According to dielectric-dependent range-separated hybrid r2SCAN, a single Zn-for-B substitution adjacent to adsorbed atomic hydrogen in a monolayer of hexagonal BN in vacuum has a most stable charge with Fermi level in mid gap of 0.00 e, a highest stable charge of 1 e and a lowest stable charge of -2 e.
At the dielectric-dependent range-separated hybrid r2SCAN level, a single Au atom adsorbed on a free-standing 2H-WS2 monolayer at +2% biaxial strain (remark: a charge is only barely stable) shows a most stable charge with Fermi level in mid gap of 0.00 e, a highest stable charge of 1 e and a lowest stable charge of -1 e.
According to r2SCAN+rVV10, an adatom of F on free-standing monolayer MoS2 (2H) under 2% biaxial compression has a most stable charge with Fermi level in mid gap of 0.00 e.
According to HSE, Ca_ad on free-standing ML 2H-WSe2 has a most stable charge with Fermi level in mid gap of 1 e, a highest stable charge of 2 e and a lowest stable charge of 0.00 e.
According to dielectric-dependent range-separated hybrid r2SCAN, atomic aluminum adsorbed on a freestanding buckled honeycomb monolayer of antimony has a most stable charge with Fermi level in mid gap of 0.00 e, a highest stable charge of 1 e and a lowest stable charge of -1 e.